Computed values

crystal & symmetry & method & onset of direct absorption at 10 per μm [eV] & direct absorption at 589 nm [per μm] & efficiency of an ideal solar cell 0.5 μm thick by direct absorption [%] \\
\hline
NaRb$_{2}$SbCl$_{6}$ & Fm$\bar{3}$m & r2SCAN+rVV10 shifted to the HSE06 gap & 4.18 & 0.00 & 0.0 \\